Calculated properties

Task: estimate the r2SCAN+D3(BJ) result for Zn5S3Se2 (I-4m2).
Answer: orientationally averaged electronic relative permittivity ε_r,∞ 5.821, long-wavelength refractive index n_∞ averaged over polarisation directions 2.413 and optical birefringence (extraordinary minus ordinary) -0.007

Q: What does GGA-PBEsol give for CdZn3O4 (R-3m)?
A: The single-crystal elastic constant C33 is 280.5 GPa, the single-crystal elastic constant C44 is 57.73 GPa, the isotropic Poisson ratio (VRH) is 0.346, the polycrystalline P-wave velocity is 5.864 km s⁻¹, the transverse wave speed c_T in a polycrystalline solid is 2.846 km s⁻¹ and the Debye temperature Θ_D from the average sound velocity is 435.5 K.

Q: What does HSE give for tetragonal Si2C3 (#119)?
A: The computed E_g is 2.1 eV.

Task: estimate the PBEsol0 result for tetragonal Ca4BiTe2Br (#139) (under 2 GPa).
Answer: lowest optical-branch frequency at the BZ center (negative for an imaginary mode) 51.29 cm-1

Task: estimate the HSE result for FeSi2 (Fm-3m) (+1% biaxial strain in the (111) plane, other dimensions held).
Answer: density of states within about 0.2 eV of the Fermi energy 0.686 states/eV per atom, average electron speed at the Fermi level 5.339 10⁵ m/s, E(ε) − E(0) 3.085 meV atom⁻¹ and average in-plane stress (σ_xx + σ_yy)/2 (tensile > 0) 3.828 GPa

Task: estimate the r²SCAN result for cubic intermetallic NbNiCuIn (#216).
Answer: mass per unit volume 9.219 g/cm^3, mean distance to the closest neighbouring atom 2.682 angstrom, a-axis lattice constant 6.195 angstrom and average of the 8 shortest interatomic distances from the Nb site 2.682 angstrom

Q: What does GGA-PBEsol give for monoclinic bismuth titanium oxide Bi2Ti4O11 (#12) (+2% (001) biaxial strain, out-of-plane dimension fixed) (remark: without LO-TO splitting)?
A: The top zone-centre optical mode is 854 cm-1.

Q: What does HSE12s give for orthorhombic Pt3GeSi2 (#21) (remark: doubtful)?
A: The computed E_g is 0.0 eV.